{"compound": "hexagonal SrLaNi8B2", "space_group": "P6/mmm", "system": "Ga interstitial (Ga_i)", "method": "r²SCAN", "remark": "with one Ni atom pushed out of its site, with the framework broken", "binding energy of one added Ga atom [eV]": -0.32}
{"compound": "Na6ScNb3Si6O24", "space_group": "P1", "method": "r²SCAN", "volume [Å³/atom]": 13}
{"compound": "cubic Sr7CdSn8F48", "space_group": "Fm-3m", "method": "r2SCAN0", "net moment [μB/atom]": 0.0}
{"compound": "monoclinic Cu2ScTe3", "space_group": "C2/m", "system": "neutral vacancy on the Cu sublattice (V_Cu)", "method": "r2SCAN+rVV10", "change of the net moment by a vacancy [μB]": 0.00}
{"compound": "La3Pt2Cu", "space_group": "Cmcm", "method": "r2SCAN+rVV10", "net moment [μB/atom]": 0.0}
{"compound": "hexagonal CaNi3ZnAl", "space_group": "P-62m", "method": "r²SCAN", "shear modulus [GPa]": 59, "Young's modulus [GPa]": 150}
{"compound": "monoclinic CuHg2InSe4", "space_group": "Cm", "method": "the study of doping limits (r2SCAN, against HSE06's band edges)", "n-type doping limit below the conduction-band bottom [eV]": -0.42, "p-type doping limit above the valence-band top [eV]": 0.33, "lower doping limit [eV]": -0.42}
{"compound": "rhombohedral MgMnTi2O6", "space_group": "R3", "method": "r²SCAN", "energy of formation [eV/atom]": -3.0}